Computed values

Within PBEsol, the V$_{Al}^{0}$ defect in Al$_2$B$_2$Fe (No. 127) (relative to the pure elements, supercell of 40 atoms) is found to have an energy of formation of 2.8 eV.

A neutral Rh interstitial in SrRh2P2 (P3221) (30-atom cell, from the pure elements) was studied in optB88-vdW (remark: doubtful: it includes the strain energy of another functional's geometry), where its energy of formation equals 1.8 eV.

Within PBEsol, the V$_{Ga}^{0}$ defect in Ga$_2$Se$_2$SrTe$_2$ (No. 66) (relative to the pure elements, supercell of 28 atoms) is found to have an energy of formation of 2.9 eV.

The As$_{Ga}^{0}$ defect in ordered In$_{0.5}$Ga$_{0.5}$As (No. 26) (relative to the pure elements, supercell of 32 atoms) was studied in MACE-MPA-0 (machine-learned potential), where its energy of formation equals 1.5 eV.

Within PET-MAD-S 1.6 (machine-learned potential), the V$_{Nb}^{0}$ defect (site 3 of 3) in CMo$_3$N$_5$Nb$_3$ (No. 156) (relative to the pure elements, supercell of 48 atoms) is found to have an energy of formation of 1.0 eV.

The V$_{Nb}^{0}$ defect in HfNbSeTe$_3$ (No. 6) (relative to the pure elements, supercell of 24 atoms) was studied in PET-OMAD-S (machine-learned potential) (remark: doubtful: it includes the strain energy of another functional's geometry), where its energy of formation equals 2.8 eV.

The V$_{S}^{0}$ defect (site 1 of 2) in S$_3$Te$_4$Zn$_7$ (No. 44) (relative to the pure elements, supercell of 28 atoms) was studied in r2SCAN, where its energy of formation equals 3.9 eV.

Within r2SCAN, the Al$_{In}^{0}$ defect in Al$_4$GaInP$_6$ (No. 156) (relative to the pure elements, supercell of 48 atoms) is found to have an energy of formation of -1.0 eV.

Within HSE06, the V$_{In}^{0}$ defect in a sheet of ordered In$_{0.25}$Ga$_{0.75}$Se (relative to the pure elements, supercell of 32 atoms) (remark: doubtful: it includes the strain energy of another functional's geometry) is found to have an energy of formation of 2.9 eV.

A neutral Ag vacancy in MoPt2Ag (P4/mmm) (32-atom cell, from the pure elements) was studied in SevenNet-0 (machine-learned potential), where its energy of formation equals 0.6 eV.

Within r2SCAN, the V$_{S}^{0}$ defect in BrMo$_3$S$_3$ (No. 148) (relative to the pure elements, supercell of 28 atoms) is found to have an energy of formation of 3.3 eV.

The V$_{O}^{0}$ defect (6-fold site) in CaO$_2$Zn (No. 62) (relative to the pure elements, supercell of 32 atoms) was studied in SevenNet-l3i5 (machine-learned potential), where its energy of formation equals 4.7 eV.

Within r²SCAN+D3(BJ), the V$_{Sc}^{0}$ defect (site 3 of 3) in GaMg$_2$O$_8$Sc$_3$ (No. 8) (relative to the pure elements, supercell of 28 atoms) (remark: doubtful: it includes the strain energy of another functional's geometry) is found to have an energy of formation of 14.5 eV.

Within vdW-DF-cx, the V$_{Nb}^{0}$ defect (next to 1 C and 5 N) in CN$_2$Nb$_3$ (No. 36) (relative to the pure elements, supercell of 24 atoms) (remark: doubtful: it includes the strain energy of another functional's geometry) is found to have an energy of formation of 3.5 eV.

Within PBEsol, the V$_{Nb}^{0}$ defect in Ir$_7$Nb (No. 225) (32-atom supercell, Nb-rich conditions) (remark: doubtful) is found to have an energy of formation of 3.2 eV.

The V$_{Br}^{0}$ defect in Br$_4$MoO (No. 79) (relative to the pure elements, supercell of 30 atoms) was studied in r2SCAN (remark: doubtful: it includes the strain energy of another functional's geometry), where its energy of formation equals 1.0 eV.

Within r2SCAN, the V$_{Al}^{0}$ defect (5-fold site) in Al$_3$GaLa$_2$Pt$_4$ (No. 115) (relative to the pure elements, supercell of 40 atoms) (remark: doubtful) is found to have an energy of formation of 2.2 eV.

Within SevenNet-l3i5+D3(BJ) (machine-learned potential), a neutral C-on-N antisite in HgC4N2H4Br2 (C2/m) (26-atom cell, from the pure elements) is found to have an energy of formation of 1.3 eV.

Within r²SCAN+SOC, the V$_{Hf}^{0}$ defect in Hf$_2$RhTi$_3$ (No. 166) (relative to the pure elements, supercell of 24 atoms) (remark: doubtful: it includes the strain energy of another functional's geometry) is found to have an energy of formation of 3.9 eV.

The V$_{Sb}^{0}$ defect in AlAs$_2$In$_3$Sb$_2$ (No. 38) (relative to the pure elements, supercell of 32 atoms) was studied in PBEsol+D3(BJ) (remark: doubtful: it includes the strain energy of another functional's geometry), where its energy of formation equals 2.5 eV.

The Sc$_{Y}^{0}$ defect in In$_2$N$_4$ScY (No. 65) (relative to the pure elements, supercell of 32 atoms) was studied in r2SCAN, where its energy of formation equals -0.2 eV.

A neutral Al vacancy in CrAlF6 (R-3) (32-atom cell, from the pure elements) was studied in optB88-vdW (remark: doubtful: it includes the strain energy of another functional's geometry), where its energy of formation equals 10.9 eV.

Within r²SCAN+D3(BJ)-ATM, the P$_{i}^{0}$ defect in CsO$_8$P$_2$Ta (No. 12) (relative to the pure elements, supercell of 48 atoms) is found to have an energy of formation of 3.2 eV.

The Ni$_{In}^{0}$ defect (11-fold site) in In$_4$Ni$_2$Sc$_3$ (No. 174) (relative to the pure elements, supercell of 27 atoms) was studied in HSE06 (remark: doubtful: it includes the strain energy of another functional's geometry), where its energy of formation equals 0.3 eV.